Simulation summary

formula; system; functional; nearest surface Ir distance from adsorbate O [Å]; largest C-H bond length inside the adsorbate [Å]; intramolecular C–O bond length of the adsorbed species [Å]
CH₃O adsorbed at Ir(111) with 2.5 nm⁻² of pre-adsorbed Me-amd; 1.61 nm² cell, Me-amd: N,N'-dimethylacetamidinate; rev-vdW-DF2; 2.00; 1.12; 1.39